{"compound": "wurtzite GaN", "space_group": "P63mc", "system": "Mn on Ga's site next to a vacancy of Ga, net spin 2 μB at charge -1 and 3 μB at charge -2", "method": "DD-r2SCAN", "remark": "the spin is unsure; may be a broken-symmetry spin state; such values missed their lab check", "vertical emission energy if radiative (electron capture at charge -1) [eV]": 0.91, "vertical photoionization energy (electron release from charge -2) [eV]": 2.17, "vertical emission energy if radiative (hole capture at charge -2) [eV]": 1.52, "vertical photoionization energy (hole release from charge -1) [eV]": 2.78}
{"compound": "monoclinic HfO₂", "space_group": "P2₁/c, monoclinic", "system": "Cr_Hf defect, net magnetization 2 μB (q = +2), 1 μB (q = +1)", "method": "DD-r2SCAN", "remark": "the same atoms are lower as another defect; such values missed their lab check", "vertical emission energy if radiative (electron capture at charge +2) [eV]": 4.68}
{"compound": "4H-SiC", "system": "Rhᵢ defect, net magnetization 1 μB (q = +2), 2 μB (q = +1)", "method": "r2SCAN meta-GGA", "remark": "the spin is unsure; such energies were too low in their lab check", "vertical emission energy if radiative (electron capture at charge +2) [eV]": 1.47, "vertical photoionization energy (electron release from charge +1) [eV]": 2.24, "vertical emission energy if radiative (hole capture at charge +1) [eV]": 0.37, "vertical photoionization energy (hole release from charge +2) [eV]": 1.14}
{"compound": "InGaZnO₄", "space_group": "P2/m, monoclinic", "system": "Se_O defect, cations ordered, O site, first shell of 1 Ga + 3 In with mean distance 2.15 Å, m_tot = 1 μB at q = +1 and 0 μB at q = 0, metastable (not lowest-energy) state at q = +1", "method": "DD-r2SCAN", "remark": "one charge is never the lowest (negative U); such values missed their lab check", "vertical emission energy if radiative (electron capture at charge +1) [eV]": 1.75, "vertical photoionization energy (electron release from charge 0) [eV]": 3.55, "vertical emission energy if radiative (hole capture at charge 0) [eV]": 0.53, "vertical photoionization energy (hole release from charge +1) [eV]": 2.33}
{"compound": "β-Si₃N₄", "space_group": "P6₃/m, hexagonal", "system": "Sb_N defect, 3-fold Si-coordinated N site, mean distance 1.74 Å, total magnetic moment 1 μB for q = +3 and 0 μB for q = +2, metastable configuration for q = +2", "method": "DD-r2SCAN", "remark": "it has rearranged away from the named sites; such values missed their lab check", "vertical emission energy if radiative (electron capture at charge +3) [eV]": 5.05, "vertical photoionization energy (electron release from charge +2) [eV]": 6.76, "vertical emission energy if radiative (hole capture at charge +2) [eV]": 0.19, "vertical photoionization energy (hole release from charge +3) [eV]": 1.90}
{"compound": "α-quartz SiO₂", "space_group": "P3₂21, trigonal", "system": "V_O–V_Si pair, net magnetization 1 μB (q = +1), 0 μB (q = 0)", "method": "HISS", "remark": "one charge is never the lowest (negative U); such values missed their lab check", "vertical emission energy if radiative (electron capture at charge +1) [eV]": 4.95, "vertical photoionization energy (hole release from charge +1) [eV]": 4.03}
{"compound": "Si", "system": "V_Si–V_Si pair, net magnetization 1 μB (q = -1), 0 μB (q = -2)", "method": "DD-r2SCAN", "remark": "the spin is unsure; may be a broken-symmetry spin state; such values missed their lab check", "vertical emission energy if radiative (electron capture at charge -1) [eV]": 0.07, "vertical photoionization energy (electron release from charge -2) [eV]": 0.40, "vertical emission energy if radiative (hole capture at charge -2) [eV]": 0.75, "vertical photoionization energy (hole release from charge -1) [eV]": 1.08}
{"compound": "alpha-Al2O3", "space_group": "R-3c", "system": "Cr on Al's site, net spin 2 μB at charge +1 and 3 μB at charge 0", "method": "DD-r2SCAN", "remark": "such values missed their lab check", "vertical emission energy if radiative (electron capture at charge +1) [eV]": 6.97, "vertical photoionization energy (electron release from charge 0) [eV]": 9.39, "vertical emission energy if radiative (hole capture at charge 0) [eV]": 0.76, "vertical photoionization energy (hole release from charge +1) [eV]": 3.18}
{"compound": "HfZrO₄", "space_group": "Pc, monoclinic", "system": "Ga_Hf defect, net magnetization 0 μB (q = -1), 1 μB (q = -2)", "method": "DD-r2SCAN", "remark": "one charge is never the lowest (negative U); the host also self-traps holes; such values missed their lab check", "vertical emission energy if radiative (hole capture at charge -2) [eV]": 4.39}
{"compound": "β-Ga₂O₃", "space_group": "C2/m, monoclinic", "system": "Nᵢ defect, net spin moment: 1 μB for charge +2, 2 μB for charge +1, metastable defect configuration for charge +2", "method": "r2SCAN meta-GGA", "remark": "such energies were too low in their lab check", "vertical emission energy if radiative (electron capture at charge +2) [eV]": 0.92}
{"compound": "hexagonal La₂O₃", "system": "Al_La defect, net magnetization 0 μB (q = 0), 1 μB (q = -1)", "method": "HSE06 hybrid DFT", "remark": "depends on the cell's size; the host also self-traps holes; such energies were too low in their lab check", "vertical emission energy if radiative (hole capture at charge -1) [eV]": 3.76}
{"compound": "monoclinic ZrO2", "space_group": "P21/c", "system": "Co on Zr's site, net spin 4 μB at charge -1 and 3 μB at charge -2", "method": "HSE06 hybrid DFT", "remark": "such energies were too low in their lab check", "vertical emission energy if radiative (electron capture at charge -1) [eV]": 2.20, "vertical photoionization energy (electron release from charge -2) [eV]": 4.17}